| crystal | symmetry | system | functional | remark | VBM depth below vacuum [eV] |
|---|---|---|---|---|---|
| lead cyanamide | Pnma | nanosheet, 1-layer slab | TPSS | - | 4.39 |
| ordered LiBr0.5I0.5(110) surface | I-42d | film thickness 4.3 Å | DFT-PBEsol | doubtful: this method may have relaxed the cell to another structure than the given one | 6.69 |
| Mg2SeI2 | - | substitutional Sb on the Se site (SbSe) in a sheet, sublattice concentration 1/7 | DFT-r2SCAN | - | 5.99 |
| AgNaN2O4(100) surface | Fdd2 | film thickness 7.7 Å | DFT-r2SCAN | - | 5.79 |
| IrCdRbCl6(11-20) surface | P312 | film thickness 9.8 Å | r2SCAN+rVV10 | - | 6.52 |
| PbZrO4(110) surface | I4_1md | film thickness 9.8 Å | DFT-PBEsol | - | 7.66 |
| scheelite lithium yttrium fluoride(001) surface | - | film thickness 10.7 Å | r2SCAN+SOC | - | 9.20 |
| silver indium telluride(11-20) surface | P3m1 | film thickness 4.6 Å | DFT-PBEsol | - | 5.38 |
| Co2P2O7 | C2/m | (110) surface, 10.0 Å film | r2SCAN+rVV10 | - | 6.37 |
| PdCs2Te2(100) surface | Immm | film thickness 8.1 Å | rMS-RPBEl | - | 2.42 |
| In3Al2P4As | C2 | (100) surface, 18.2 Å film | DFT-PBEsol | - | 4.62 |
| AgLi2NaI4(100) surface | I-42m | film thickness 6.6 Å | DFT-HSE06 | - | 6.52 |